First-principles data

Compound  System  Method  Remark  Minimum N–C bond length [Å]  d_max(N–C) [Å]  Length of the N–Si bond [Å]  z − z(top heavy atom of the adsorbate-free surface) [Å]
a-SiO2 with OH coverage of 4.1 nm⁻²  N atom (in a molecule with no bond to the surface; bonded to 2 C and Si) of intact adsorbed SiH2(NEt2)2, surface coverage 0.69 nm⁻²  r²SCAN+rVV10  one small patch, and a learned potential made the glass; the surface is metastable, as it has a lower form  1.46  1.47  1.70  0.0